Compound, Symmetry, Case, Functional, Remark, Result
AuCu₃Al₂(001) slab, No. 141, 11.5-Å-thick slab, HSE12s, doubtful: it includes the strain energy of another functional's geometry, surface energy γ 1.6 J/m^2
W₃TaMo₂Al₂, No. 25, -, PBEsol, -, average volume per atom 15 Å³ per atom
CeAgSi₂, No. 63, -, HSE06, -, electronic DOS in a window of about ±0.2 eV centered on the Fermi energy 0.193 states/eV per atom; spin polarization around the Fermi energy -0.69 %; maximum local spin moment 0.952 Bohr magnetons
Nb5Cr4Fe, P4/mmm, "(101) surface, 6.0 Å film", r²SCAN+rVV10, -, electronic DOS in a window of about ±0.2 eV centered on the Fermi energy 0.894 states/eV per atom; spin polarization around the Fermi energy -6.50 %; maximum local spin moment 3.625 Bohr magnetons
MgSc₄C₂S, No. 187, -, PBEsol, -, electronic DOS in a window of about ±0.2 eV centered on the Fermi energy 0.537 states/eV per atom
CoAuCu₄Sn₆(101̄0) slab, No. 164, 10.6-Å-thick slab, HISS, doubtful: it includes the strain energy of another functional's geometry, surface energy γ 1.0 J/m^2
Ag₂HgGeSSe₃, No. 8, -, HSE06, -, theoretical minimum direct band gap 0.690 eV
Heusler MnRh₂Si, -, -, PBEsol, -, a-axis lattice constant 5.912 Å; ρ 9.287 g/cm^3; mean nearest-neighbor separation 2.560 Å; average distance from Si to its 8 nearest neighbors 2.560 Å
V₃Fe₃Al₂, No. 160, -, PBEsol, -, electronic DOS in a window of about ±0.4 eV centered on the Fermi energy 0.629 states/eV per atom; spin polarization around the Fermi energy -2.79 %; maximum local spin moment 1.457 Bohr magnetons
BaHBr₂, No. 10, "neutral vacant bromine site (Va(Br)) (14-fold site), 32-atom cell, chemical potentials of the pure elements", HSE06, doubtful: it includes the strain energy of another functional's geometry, defect formation enthalpy ΔH_f 4.2 eV
CuTi2Bi3, P-4m2, "neutral Bi-on-Ti antisite, 24-atom cell, from the pure elements", LDA, doubtful: it includes the strain energy of another functional's geometry, defect formation enthalpy ΔH_f 0.9 eV
ordered Cd₀.₄Hg₀.₆Se₀.₆Te₀.₄, No. 8, "phosphorus substitutional on selenium (P(Se)) (site 3 of 3), site fraction 1/9", PBEsol, -, energy of substitution 1.1 eV